Computed values

BiNiNbO5 (P-1) | r2SCAN+U | mean electron mass: 2.70 m_e
Rb2KZnF6 (I4/m) | DFT (r2SCAN) | absorption of a small sphere in water (400 to 700 nm): 12 μm²/μm³ | absorption of a small sphere in water (700 to 1350 nm): 4.4 μm²/μm³
Co4ZnGa3 (R-3m) | DFT (r2SCAN) | log moment slope with log volume: 7.73 | hydrostatic bulk modulus: 160 GPa
CuMnS2 (Pmma) | hybrid DFT (HSE06) | computed gap of one spin: 1.38 eV
C30H32N2 (P-1) | hybrid DFT (HSE06) | computed least direct gap: 4.72 eV | computed band gap with spin-orbit coupling: 4.58 eV
C9H10N4O2 (P-1) | r2SCAN+rVV10 | energy above hull: 335 meV/atom | cohesive energy: 4.77 eV/atom | density: 1.49 g/cm³
Ca2CrTaO6 (I4/m) | r2SCAN+U | computed least direct gap: 3.02 eV | computed band gap with spin-orbit coupling: 2.69 eV
CaNi2Si (P6_3/mmc) | DFT (r2SCAN) | permittivity at 633 nm (ε1): -2.5 | permittivity at 633 nm (ε2): 9.8